- ferroelectric orthorhombic (Pca2_1) ZrO2 with 3.12% uncompensated oxygen vacancies (per O site), (001) film at -2% biaxial strain (Zr32O62 cell), uniform switching through the Pbcm phase, oxygen moving across the cation layers: r²SCAN (remark: not checked against measurements) activation barrier for ferroelectric switching 115.5 meV per formula unit, energy difference between the reversed and initial states at fixed dopant positions 2.0 meV per formula unit, ½ΔP on switching, c-axis component 64.5 μC/cm2
- polar orthorhombic ZrO2 (space group Pca2_1) with 12.5% of the cations replaced by Sc and 6.25% by Mo, stress-free, single Zr26Sc4Mo2O64 special quasirandom structure, collective polarization reversal through the nonpolar tetragonal intermediate: LDA (remark: not checked against measurements) activation barrier for ferroelectric switching 23.9 meV per formula unit, energy difference between the reversed and initial states at fixed dopant positions 0.7 meV per formula unit, ½ΔP on switching, c-axis component 53.6 μC/cm2
- polar orthorhombic ZrO2 (space group Pca2_1) with 6.25% of the cations replaced by Ca and 12.5% by Ta, stress-free, single Zr26Ta4Ca2O64 special quasirandom structure, collective polarization reversal through the nonpolar tetragonal intermediate: GGA-PBEsol (remark: not checked against measurements) activation barrier for ferroelectric switching 34.9 meV per formula unit, energy difference between the reversed and initial states at fixed dopant positions -11.1 meV per formula unit, ½ΔP on switching, c-axis component 52.3 μC/cm2
- w-GaN:Cr with Cr at 4.17% of cation sites, zero pressure, single Ga46Cr2N48 SQS realization, uniform (no nucleation or domain walls) switching through the layered hexagonal structure: LDA (remark: not checked against measurements) activation barrier for ferroelectric switching 445.3 meV per formula unit, energy difference between the reversed and initial states at fixed dopant positions 0.0 meV per formula unit
- Pca2₁ Hf0.5Zr0.5O2 with 6.25% La on cation sites and 3.12% Cl on anion sites, σ = 0, Hf15Zr15La2O62Cl2 SQS (one configuration), homogeneous P reversal through Pbcm, O anions traversing the metal planes: GGA-PBEsol (remark: not checked against measurements) activation barrier for ferroelectric switching 106.9 meV per formula unit, energy difference between the reversed and initial states at fixed dopant positions 10.6 meV per formula unit, ½ΔP on switching, c-axis component 59.6 μC/cm2
- wurtzite AlN doped with Ca on 6.25% of cation sites and charge-compensated by vacancies on 2.08% of the N sites, zero pressure, single Al45Ca3N47 SQS realization, uniform (no nucleation or domain walls) switching through the layered hexagonal structure: LDA (remark: not checked against measurements) activation barrier for ferroelectric switching 155.2 meV per formula unit, energy difference between the reversed and initial states at fixed dopant positions -3.2 meV per formula unit, ½ΔP on switching, c-axis component 125.1 μC/cm2
- AlN (wurtzite), Ca content 16.7% and Zr content 16.7% of cation sites, (0001) layer under equibiaxial strain of -2%, one Al32Ca8Zr8N48 special quasi-random cell, domain-wall-free polarity inversion through the h-BN-like layered structure: r2SCAN+rVV10 (remark: not checked against measurements) activation barrier for ferroelectric switching 425.6 meV per formula unit, energy difference between the reversed and initial states at fixed dopant positions -16.4 meV per formula unit, ½ΔP on switching, c-axis component 122.6 μC/cm2
- polar orthorhombic Hf0.5Zr0.5O2 (space group 29) with cation-site Er at 6.25% and compensating O vacancies on 1.56% of the O sublattice, Hf15Zr15Er2O63 SQS (one configuration), (111) film strained biaxially by 0%, collective polarization reversal, o-t-o path: r²SCAN (remark: not checked against measurements) activation barrier for ferroelectric switching 48.0 meV per formula unit, energy difference between the reversed and initial states at fixed dopant positions 14.5 meV per formula unit, ½ΔP on switching, c-axis component 47.4 μC/cm2
- polar orthorhombic (Pca21) HfO2 with Al on 12.5% of the cation sites and Mo on 6.25% of the cation sites, stress-free, one quasi-random Hf26Al4Mo2O64 cell, uniform polarization reversal with the polar and spacer layers swapping roles: r²SCAN (remark: not checked against measurements) activation barrier for ferroelectric switching 3.6 meV per formula unit, energy difference between the reversed and initial states at fixed dopant positions -25.8 meV per formula unit, ½ΔP on switching, c-axis component 30.8 μC/cm2
- polar orthorhombic ZrO2 (space group Pca2_1) with 3.12% of the cations replaced by La and 3.12% by V, σ = 0, Zr30LaVO64 SQS (one configuration), homogeneous P reversal through Pbcm, O anions traversing the metal planes: HSE06 on r2SCAN+rVV10 geometries (remark: not checked against measurements) activation barrier for ferroelectric switching 157.5 meV per formula unit
- wurtzite ZnO with Ti on 4.17% of the cation sites and compensating vacancies on 4.17% of the cation sites, stress-free, one quasi-random Zn44Ti2O48 cell, uniform polarization reversal through the layered hexagonal structure: r²SCAN (remark: not checked against measurements) activation barrier for ferroelectric switching 79.4 meV per formula unit, energy difference between the reversed and initial states at fixed dopant positions 0.0 meV per formula unit, ½ΔP on switching, c-axis component 83.5 μC/cm2
- GaN (wurtzite), Mg content 8.33% and Ti content 8.33% of cation sites, (0001) layer under equibiaxial strain of +2%, one Ga40Mg4Ti4N48 special quasi-random cell, domain-wall-free polarity inversion through the h-BN-like layered structure: LDA (remark: not checked against measurements) activation barrier for ferroelectric switching 348.0 meV per formula unit, energy difference between the reversed and initial states at fixed dopant positions 2.7 meV per formula unit, ½ΔP on switching, c-axis component 124.9 μC/cm2
- polar orthorhombic HfO2 (space group 29) with cation-site Sc at 12.5% and compensating O vacancies on 3.12% of the O sublattice, (111) film with εxx = εyy = +2% in the film plane, one Hf28Sc4O62 SQS supercell, homogeneous reversal via space group Pbcm, O atoms traversing the cation planes: r2SCAN+rVV10 (remark: not checked against measurements) activation barrier for ferroelectric switching 160.1 meV per formula unit, energy difference between the reversed and initial states at fixed dopant positions 1.5 meV per formula unit, ½ΔP on switching, c-axis component 67.6 μC/cm2, spontaneous polarization in the film thickness direction 38.3 μC/cm2
- wurtzite ZnO with Al on 4.17% of the cation sites and compensating vacancies on 2.08% of the cation sites, stress-free, one quasi-random Zn45Al2O48 cell, lowest unconstrained path found for polarization reversal in 48 formula units: GGA-PBEsol (remark: not checked against measurements) activation barrier for ferroelectric switching 46.3 meV per formula unit
- GaN (wurtzite), Zn content 8.33% and Zr content 8.33% of cation sites, (0001) layer under equibiaxial strain of 0%, one Ga40Zn4Zr4N48 special quasi-random cell, domain-wall-free polarity inversion through the h-BN-like layered structure: HSE06 on r2SCAN+rVV10 geometries (remark: not checked against measurements) activation barrier for ferroelectric switching 447.8 meV per formula unit
- wurtzite AlN with Hf on 6.25% of the cation sites and compensating vacancies on 2.08% of the cation sites, (0001) film at -3% biaxial strain, one quasi-random Al44Hf3N48 cell, lowest unconstrained path found for polarization reversal in 48 formula units: GGA-PBEsol (remark: not checked against measurements) activation barrier for ferroelectric switching 82.8 meV per formula unit
- Al0.75Sc0.25N (wurtzite), Zn content 4.17% and Si content 4.17% of cation sites, zero pressure, single Al32Sc12Si2Zn2N48 SQS realization, uniform (no nucleation or domain walls) switching through the layered hexagonal structure: LDA (remark: not checked against measurements) activation barrier for ferroelectric switching 92.7 meV per formula unit, energy difference between the reversed and initial states at fixed dopant positions 5.0 meV per formula unit, ½ΔP on switching, c-axis component 117.4 μC/cm2
- polar orthorhombic ZrO2 (No. 29) with 3.12% of the anions replaced by N and 1.56% of the O sites vacant to balance charge, (111) film strained +2% biaxially, Zr32O61N2 model cell, uniform switching in which each polar layer turns spacer and each spacer turns polar: LDA (remark: not checked against measurements) activation barrier for ferroelectric switching 38.2 meV per formula unit, energy difference between the reversed and initial states at fixed dopant positions 29.6 meV per formula unit, ½ΔP on switching, c-axis component 48.0 μC/cm2
- polar orthorhombic (Pca21) HfO2 with Gd on 6.25% of the cation sites and F on 3.12% of the anion sites, stress-free, one quasi-random Hf30Gd2O62F2 cell, uniform polarization reversal through the tetragonal structure: GGA-PBEsol (remark: not checked against measurements; the tetragonal structure is distorted) activation barrier for ferroelectric switching 72.4 meV per formula unit, energy difference between the reversed and initial states at fixed dopant positions 5.5 meV per formula unit, ½ΔP on switching, c-axis component 50.3 μC/cm2
- polar orthorhombic HfO2 (space group 29) with cation-site Nd at 6.25% and compensating O vacancies on 1.56% of the O sublattice, (001) film with εxx = εyy = 0% in the film plane, one Hf30Nd2O63 SQS supercell, homogeneous reversal via space group Pbcm, O atoms traversing the cation planes: GGA-PBEsol (remark: not checked against measurements) activation barrier for ferroelectric switching 156.9 meV per formula unit, energy difference between the reversed and initial states at fixed dopant positions 4.3 meV per formula unit, ½ΔP on switching, c-axis component 66.8 μC/cm2
- wurtzite AlN with Ca on 8.33% of the cation sites and Hf on 8.33% of the cation sites, (0001) film at -1% biaxial strain, one quasi-random Al40Ca4Hf4N48 cell, uniform polarization reversal through the layered hexagonal structure: HSE06 on r2SCAN+rVV10 geometries (remark: not checked against measurements) activation barrier for ferroelectric switching 433.9 meV per formula unit
- wurtzite AlN with Li on 8.33% of the cation sites and Hf on 16.7% of the cation sites, stress-free, one quasi-random Al36Hf8Li4N48 cell, uniform polarization reversal through the layered hexagonal structure: r2SCAN+rVV10 (remark: not checked against measurements) activation barrier for ferroelectric switching 104.3 meV per formula unit, energy difference between the reversed and initial states at fixed dopant positions 3.2 meV per formula unit, ½ΔP on switching, c-axis component 119.7 μC/cm2
- wurtzite Al0.75Sc0.25N with Zr on 6.25% of the cation sites and compensating vacancies on 2.08% of the cation sites, (0001) film at 0% biaxial strain, one quasi-random Al32Sc12Zr3N48 cell, lowest unconstrained path found for polarization reversal in 48 formula units: HSE06 on r2SCAN+rVV10 geometries (remark: not checked against measurements) activation barrier for ferroelectric switching 54.2 meV per formula unit
- GaN (wurtzite), Be content 8.33% and Zr content 8.33% of cation sites, stress-free, single Ga40Be4Zr4N48 special quasirandom structure, lowest-barrier path found without constraints for polarization reversal in 48 formula units: GGA-PBEsol (remark: not checked against measurements) activation barrier for ferroelectric switching 96.6 meV per formula unit